[PBEsol on HSE06 geometries] rutile SnO₂ (space group P4₂/mnm, #136), iridium substitutional on tin, charge +1, spin 1, about D2h symmetry, nucleus: Ir with 6 O at 1.94 to 1.97 Å, part of the defect and with the most spin (remark: transition-metal guests' couplings missed their lab check; much of the isotropic part may be the PAW potential's error; the PAW potential made test molecules' isotropic parts too large; the orbital term is left out, and may be large; the isotropic part lacks core polarization): isotropic ¹⁹³Ir hyperfine coupling a = -50.6 MHz
[DFT-HSE06] tetragonal SrTiO3 (space group I4/mcm), Ir on Ti's site, charge +2, spin 3/2, about C1 symmetry, nucleus: Ir with 6 O at 1.89 to 1.92 Å, part of the defect and with the most spin (remark: transition-metal guests' couplings missed their lab check; much of the isotropic part may be the PAW potential's error; the PAW potential made test molecules' isotropic parts too large; some of the distortion may be the host's own; the orbital term is left out, and may be large; the isotropic part lacks core polarization; in a test radical the isotropic part was over 25% off the all-electron value): isotropic ¹⁹³Ir hyperfine coupling a = -74.7 MHz
[PBEsol on HSE06 geometries] rutile (TiO₂), iridium substitutional on titanium, charge +1, spin 1, about D2h symmetry, nucleus: Ir with 6 O at 1.91 to 1.97 Å, part of the defect and with the most spin (remark: transition-metal guests' couplings missed their lab check; much of the isotropic part may be the PAW potential's error; the PAW potential made test molecules' isotropic parts too large; the orbital term is left out, and may be large; the isotropic part lacks core polarization): isotropic ¹⁹³Ir hyperfine coupling a = -46.5 MHz